Q: What does r2SCAN+rVV10 give for a ruthenium interstitial defect in monoclinic arsenic(III) telluride (remark: this charge state isn't settled)?
A: The nearest-neighbour Ru–As distance, charge state -2 is 2.43 Å.

Task: estimate the DD-RSH-CAM result for a ruthenium atom occupying an aluminum lattice site in CuAu-ordered GaAlAs₂ (P4̄m2) (ordered phase of the alloy).
Answer: nearest-neighbour Ru–As distance, charge state -2 2.44 Å and displacement of Ru from the lattice site in charge state -2 0.01 Å

Q: What does r²SCAN give for Ru on Ga's site in zinc-blende GaAs (F-43m) (remark: this charge state isn't settled)?
A: The nearest-neighbour Ru–As distance, charge state -1 is 2.36 Å and the displacement of Ru from the lattice site in charge state -1 is 0.23 Å.